Simulation summary

compound & theory & formation enthalpy [eV per atom] \\
\hline
double perovskite Ca$_2$InOsO$_6$ & DFT (r2SCAN) & -2.2 \\